DFT results

At the DD-PBE0 on HSE06 geometries level, Mg_Zr–Ta_Zr in baddeleyite (ZrO2) (q = 0, S = 1/2, approximately C1 symmetry) (remark: this charge is never the stable one) shows a N↑ − N↓ summed over all Mg atoms of 0.00 electrons, a N↑ − N↓ summed over all O atoms of 1.03 electrons, a N↑ − N↓ summed over all Ta atoms of 0.00 electrons and a N↑ − N↓ summed over all Zr atoms of -0.03 electrons.

At the HSE06 level, Os_Mg in B1 MgO (charge -1, spin 1/2, about D4h symmetry) shows a N↑ − N↓ summed over all Mg atoms of 0.04 electrons, a N↑ − N↓ summed over all O atoms of 0.24 electrons and a N↑ − N↓ summed over all Os atoms of 0.72 electrons.